We ran r2SCAN+SOC on the (010) surface of GaAl2B2N5 [Imm2] (14.3 Å film) and found that its E_surf is 3.00 J/m^2.

When a Zr₄CuC₂N(112̄0) slab [R3̄m] (4.9 Å film) is calculated with HISS (remark: doubtful: it includes the strain energy of another functional's geometry), the E_surf is 2.69 J/m^2.

We ran r2SCAN+SOC on a V₄MoIr₅(110) slab [P4/mmm] (3.9 Å film) (remark: doubtful: it includes the strain energy of another functional's geometry) and found that its E_surf is 3.08 J/m^2.

We ran GGA-PBEsol on a WP₄(001) slab [C2/c] (10.9 Å film) and found that its E_surf is 1.16 J/m^2.

We ran PET-OMat-S (machine-learned potential) on a TiNiCu₂(100) slab [P4/nmm] (9.2 Å film) and found that its E_surf is 2.14 J/m^2.

We ran r2SCAN+D3(BJ) on a Cs₂MoOCl₅(100) slab [I4mm] (10.7 Å film) (remark: doubtful: it includes the strain energy of another functional's geometry) and found that its E_surf is 0.17 J/m^2.

We ran SevenNet-l3i5 (machine-learned potential) on a ThNiSi(110) slab [I4₁md] (4.3 Å film) and found that its E_surf is 1.39 J/m^2.

When a Ti₂TaBi(110) slab [P4/mmm] (12.3 Å film) is calculated with vdW-DF3-opt1 (remark: doubtful: it includes the strain energy of another functional's geometry), the E_surf is 1.45 J/m^2.

When a Sc₂GeTe(112̄0) slab [R3m] (5.9 Å film) is calculated with HSE (remark: doubtful: it includes the strain energy of another functional's geometry), the E_surf is 1.20 J/m^2.

We ran HSE on the (101) surface of rutile WO2 [P42/mnm] (7.1 Å film) (remark: doubtful: it includes the strain energy of another functional's geometry) and found that its E_surf is 1.51 J/m^2.

We ran vdW-DF2 on a HfTiMnRh(110) slab [P4mm] (10.9 Å film) (remark: doubtful: it includes the strain energy of another functional's geometry) and found that its E_surf is 1.91 J/m^2.

When a MgScNi(110) slab [P4/mmm] (9.0 Å film) is calculated with LDA (remark: doubtful: it includes the strain energy of another functional's geometry), the E_surf is 1.31 J/m^2.

We ran HSE on a CaBiO₂I(100) slab [I4mm] (9.9 Å film) and found that its E_surf is 0.70 J/m^2.

We ran GGA-PBEsol on a MoSn₂O₆(001) slab [P4₂/mnm] (14.6 Å film) and found that its E_surf is 0.23 J/m^2.

When a ZrAu₂(100) slab [I4/mmm] (5.3 Å film) is calculated with HISS (remark: doubtful: it includes the strain energy of another functional's geometry), the E_surf is 1.93 J/m^2.

When the (001) surface of TlCdBr3 [Pnma] (15.2 Å film) is calculated with WC (remark: doubtful: it includes the strain energy of another functional's geometry), the E_surf is 0.12 J/m^2.